With DFT-HSE06, we obtain for a nitrogen dangling bond with three Ga neighbours plus an added F atom, near the interface of Si3N4 grown on the polar faces of GaN (N-face GaN(000-1)/Si3N4, interface no. 2, 1.1 Å on the GaN side) (remark: one site in one model; the site was built around H, so may be tight; a lower structure may be missing; not checked against measurements) a dissociation energy for release of a free F atom, defect charge q = 0 in both initial and final states of 2.50 eV, an energy released on binding a free F atom when E_F lies at the top of the GaN valence band of 2.50 eV and an energy released on binding a free F atom with the Fermi level in the middle of the GaN band gap of 2.26 eV. With DFT-r2SCAN, we obtain for a •N≡Ga3 dangling bond with an added F, near the interface of Al2SiO5 on GaN(0001) (N-face GaN(000-1)/Al2SiO5, interface no. 2, 1.2 Å on the GaN side) (remark: one site in one model; the site was built around H, so may be tight; a lower structure may be missing; the passivant doesn't stay bonded at the defect; the defect moves or rebonds away from this site; its depth differs with its charge; not checked against measurements) a dissociation energy for release of a free F atom, defect charge q = -1 in both initial and final states of 4.05 eV, an energy released on binding a free F atom when E_F lies at the top of the GaN valence band of 3.21 eV, an energy released on binding a free F atom with the Fermi level in the middle of the GaN band gap of 4.05 eV and an energy gain on capture of a neutral F atom from vacuum (Fermi level at the GaN conduction-band minimum, positive if exothermic) of 5.06 eV. Calculations on a V_O–F complex near the SiO2/GaN(1-100) interface (0.7 Å into the a-SiO2 from interface 1) with DFT-HSE06 (remark: one site in one model; not checked against measurements) yield a dissociation energy for release of a free F atom, defect charge q = +1 in both initial and final states of 6.08 eV, a dissociation energy for release of a free F atom, defect charge q = 0 in both initial and final states of 3.74 eV, an energy released on binding a free F atom when E_F lies at the top of the GaN valence band of 5.76 eV, an energy released on binding a free F atom with the Fermi level in the middle of the GaN band gap of 5.68 eV and an energy gain on capture of a neutral F atom from vacuum (Fermi level at the GaN conduction-band minimum, positive if exothermic) of 4.07 eV.